DFT results

| Compound | Case | Method | Remark | Result |
|---|---|---|---|---|
| the gas-phase reaction TiF4(OMe2) → TiF4 + Me2O | - | a collision-limit estimate on PBE0-D3(BJ) | not checked against measurements; at the collision or kT/h limit | upper bound on log10(k∞/s⁻¹) at 400 °C 13.1 |
| gas-phase reaction LaCp3(NH3) → LaCp3 + NH3 | - | a collision-limit estimate on PBE0-D3(BJ) | not checked against measurements | upper bound on log10(k∞/s⁻¹) at 200 °C 8.8; upper bound on log10(k∞/s⁻¹) at 300 °C 10.1; upper bound on log10(k∞/s⁻¹) at 400 °C 11.1 |
| the gas-phase reaction Sr(acac)2 → Sr(acac) + acac | acac: acetylacetonato | a collision-limit estimate on CCSD(T)//PBE0-D3(BJ) | not checked against measurements | upper bound on log10(k∞/s⁻¹) at 200 °C -33.9; upper bound on log10(k∞/s⁻¹) at 300 °C -24.4; upper bound on log10(k∞/s⁻¹) at 400 °C -17.7 |
| gas-phase reaction Al(NMe2)(OH)2 → Al(NMe2)(OH) + OH | - | a collision-limit estimate on ωB97M-V//PBE0-D3(BJ) | not checked against measurements | upper bound on log10(k∞/s⁻¹) at 200 °C -41.8; upper bound on log10(k∞/s⁻¹) at 300 °C -31.4; upper bound on log10(k∞/s⁻¹) at 400 °C -24.1 |